Formula & Space group & System & Method & Density of states within about 0.2 eV of the Fermi energy [states/eV per atom] \\
\hline
Ni$_{2}$ZrSc(110) surface & Fm$\bar{3}$m & t$_{film}$ = 11.1 Å & GAM & 0.967 \\